DFT results

tetragonal CaMn₂Pb₂ (I4/mmm, #139), (100) face, 6.8 Å slab
functional: DFT-PBE
remark: not the ground state
density of electronic states g(E) within roughly 0.2 eV on either side of the Fermi level: 1.123 states/eV per atom
DOS spin polarization near EF: -38.89 %
largest atomic spin magnetic moment: 3.291 μB

periclase (magnesium oxide), (001) face, 10.5 Å slab
functional: MACE-MPA-0 (machine-learned potential)
surface formation energy: 0.7 J/m2
measured: surface energy 1.2 J/m² (rock-salt, (001) face)

cubic Pb₃S₄Sn (Pm3̄m, #221)
functional: SevenNet-0 (machine-learned potential)
Hill-averaged shear modulus GH: 22.21 GPa
Young's modulus (Voigt–Reuss–Hill average): 58.04 GPa
polycrystalline Poisson's ratio ν (Hill average): 0.306
speed of sound (longitudinal, polycrystalline): 3.422 km/s
S-wave velocity of the polycrystalline material: 1.808 km/s
θD from elastic constants: 201.7 K

rhombohedral Co₆PdPtSi₈ (R3, #146)
functional: MACE-MPA-0 (machine-learned potential)
volume per atom: 12 Å³ per atom

Sr4Hf2ZrNbO12 (I4/mmm)
functional: revPBE
remark: doubtful
density of electronic states g(E) within roughly 0.4 eV on either side of the Fermi level: 0.195 states/eV per atom

orthorhombic barium titanate (Pmm2, #25), ε_biaxial = -1%, strain plane (100)
functional: mBJ
calculated largest gap near EF: 2.768 eV
calculated highest occupied to lowest unoccupied eigenvalue gap: 2.768 eV
measured: BaTiO3 (perovskite): band gap 3.2 eV (approximate, undoped)

orthorhombic Ca₂InN (Cmcm, #63)
functional: rev-vdW-DF2
remark: doubtful: it includes the strain energy of another functional's geometry
formation energy per atom: -0.8 eV/atom

trigonal MgS₂SeZn₂ (P3m1, #156)
functional: PET-OMAD-S+D3(BJ) (machine-learned potential)
formation energy per atom: -1.0 eV/atom

rhombohedral BiSbSeTe₂ (R3m, #160), sheet, layer count 1
functional: PBE+D3(BJ)
cleaving energy: 0.5 J/m2

trigonal S₃TeZn₄ (P3m1, #156), (112̄0) face, 3.9 Å slab
functional: DFT-PBEsol
surface formation energy: 0.3 J/m2

Ca3PbF8 (P4/mmm), neutral F interstitial, 24-atom cell, from the pure elements
functional: DFT-r2SCAN
remark: doubtful: it includes the strain energy of another functional's geometry
formation energy: -0.7 eV

monoclinic GeMg₂N₄Si (Pc, #7), Al_Si defect, sublattice concentration 1/4
functional: DFT (LDA)
remark: doubtful
net spin magnetisation per cell: 0.000 μB
largest atomic spin magnetic moment: 0.000 μB

rhombohedral InN₄ScY₂ (R3m, #160), neutral Sc_In defect, calculated in a cell of 32 atoms
functional: DFT (LDA)
calculated largest gap near EF: 0.596 eV
calculated highest occupied to lowest unoccupied eigenvalue gap: 0.596 eV

orthorhombic AgMg₂Pd (Cmmm, #65), Au_Ag defect, +1.2% biaxial strain in the (110) plane, 1/8 doping
functional: PW91
density of electronic states g(E) within roughly 0.4 eV on either side of the Fermi level: 0.342 states/eV per atom

L21 AlCo₂V, (110) face, 8.0 Å slab
functional: WC
workfunction: 4.6 eV

hexagonal Cu₃Sn (P6₃/mmc, #194), (0001) face, 4.3 Å slab
functional: DFT-PBEsol
workfunction: 4.5 eV